Calculated properties

According to EV93, Y$_2$Sc$_2$AlN$_5$ (space group R3m, No. 160) has an orientationally averaged effective hole mass (harmonic average) of 0.430 mₑ. At the PBEsol level, Ga$_2$B$_2$As$_2$PSb (space group P2, No. 3) shows an E$_{form}$ of 0.07 eV atom⁻¹.